Calculated properties

r²SCAN+U predicts that CdNiTc2O6 (space group R3) has a calculated minimum direct band gap of 1.63 eV.
hybrid DFT (HSE06) gives Cu2Hg2S3 (space group C2) a calculated minimum direct band gap of 1.60 eV.
DFT (r2SCAN) predicts that KLaO2 (space group R-3m) has a calculated minimum direct band gap of 4.24 eV.
hybrid DFT (HSE06) gives BaNiP2 (space group Pmma) a calculated minimum direct band gap of 1.28 eV.